DFT results

Calculations on monoclinic SnGe$_{3}$Se$_{4}$ [Pm] (sheared by +1.12% between the [010] and [001] axes) with rev-vdW-DF2 yield a direction-averaged hole mass m$_{h}$ (harmonic mean) of 0.411 mₑ, a strain energy of 0.088 meV atom⁻¹ and a stress in shear of 0.107 GPa. With rev-vdW-DF2, we obtain for YScNb2O8 [P2] a direction-averaged hole mass m$_{h}$ (harmonic mean) of 2.296 mₑ. With AM05, we obtain for barium monoferrite (BaFe$_{2}$S$_{4}$) (biaxially strained by +2.4% in the (001) plane) a direction-averaged hole mass m$_{h}$ (harmonic mean) of 2.105 mₑ and a largest on-site spin moment of 2.710 Bohr magnetons. With rev-vdW-DF2, we obtain for trigonal Ba$_{3}$SnI$_{8}$ (barium tin iodide) [P3m1] a direction-averaged hole mass m$_{h}$ (harmonic mean) of 2.063 mₑ. With GFN1-xTB (tight binding), we obtain for trigonal W$_{2}$Mo$_{2}$SSe$_{7}$ [P3m1] ((0001)-plane biaxial strain: -2.4%, cell clamped out of plane) a direction-averaged hole mass m$_{h}$ (harmonic mean) of 1.210 mₑ, a strain energy of 13.12 meV atom⁻¹ and a mean in-plane stress σ$_{∥}$ (positive = tensile) of -4.826 GPa. Calculations on PbCd2S2Se [P3m1] with DFT-PBE yield a direction-averaged hole mass m$_{h}$ (harmonic mean) of 0.662 mₑ. Calculations on monoclinic Pb$_{4}$SnS$_{2}$Te$_{3}$ [C2/m] with DFT-r2SCAN (remark: doubtful: the gap is so narrow that the bands may be inverted) yield a direction-averaged hole mass m$_{h}$ (harmonic mean) of 0.094 mₑ. Calculations on monoclinic AlB$_{5}$N$_{4}$P$_{2}$ [Cm] with rev-vdW-DF2 (remark: doubtful) yield a direction-averaged hole mass m$_{h}$ (harmonic mean) of 0.449 mₑ. Calculations on trigonal In$_{3}$GaTe$_{2}$Se$_{2}$ [P3m1] (biaxially strained by -0.5% in the (0001) plane) with PBE+D3(BJ) yield a direction-averaged hole mass m$_{h}$ (harmonic mean) of 0.105 mₑ, a strain energy of 0.409 meV atom⁻¹ and a mean in-plane stress σ$_{∥}$ (positive = tensile) of -0.384 GPa. Calculations on LaBiSc2O6 [R32] with DFT-PBEsol yield a direction-averaged hole mass m$_{h}$ (harmonic mean) of 3.083 mₑ. Calculations on orthorhombic NaLiTa$_{2}$O$_{6}$ (sodium lithium tantalum oxide) [Cmmm] with DFT-PBE (remark: doubtful) yield a direction-averaged hole mass m$_{h}$ (harmonic mean) of 1.745 mₑ. Calculations on otavite (cadmium carbonate) [R$\bar{3}$c] with DFT (LDA) yield a direction-averaged hole mass m$_{h}$ (harmonic mean) of 1.554 mₑ.